| compound | method | remark | diffuson thermal conductivity (Allen-Feldman) at 300 K [W/m·K] | heat diffusivity at 300 K [mm²/s] |
|---|---|---|---|---|
| ZnO/GeO₂-doped TeO₂ glass (18 mol% ZnO and 5 mol% GeO₂) | r2SCAN+rVV10 | a learned potential made the glass; this method failed its lab check; its conductivities tend to be low | 0.498 | 0.236 |
| B₀.₀₅C₀.₈H₀.₁₅ glass (mass density 1.950 g cm⁻³) | r2SCAN+rVV10 | a learned potential made the glass; this method failed its lab check; its conductivities tend to be low | 1.41 | 0.844 |
| Si₀.₆₈H₀.₃₂ glass (mass density 1.885 g cm⁻³) | r2SCAN+rVV10 | a learned potential made the glass; the alloy has partly unmixed; this method failed its lab check; its conductivities tend to be low | 0.474 | 0.294 |
| HfO₂-SiO₂-Al₂O₃ glass (26.2 mol% SiO₂ and 4.7 mol% Al₂O₃, balance HfO₂) | r2SCAN+rVV10 | a learned potential made the glass; this method failed its lab check; its conductivities tend to be low | 0.721 | 0.305 |
| In₂O₃-GeO₂ glass (31.9 mol% GeO₂, balance In₂O₃) | r2SCAN+rVV10 | a learned potential made the glass; this method failed its lab check; its conductivities tend to be low | 0.762 | 0.306 |
| Se₅₀Te₃₃Ge₁₇ glass | r2SCAN+rVV10 | a learned potential made the glass; this method failed its lab check; its conductivities tend to be low | 0.128 | 0.105 |
| Al₂O₃/B₂O₃-doped SiO₂ glass (5.4 mol% Al₂O₃ and 3.3 mol% B₂O₃) | r2SCAN+rVV10 | a learned potential made the glass; this method failed its lab check; its conductivities tend to be low | 0.956 | 0.573 |
| Se₅₇Ge₃₅Sb₈ glass | r2SCAN+rVV10 | a learned potential made the glass; this method failed its lab check; its conductivities tend to be low | 0.169 | 0.123 |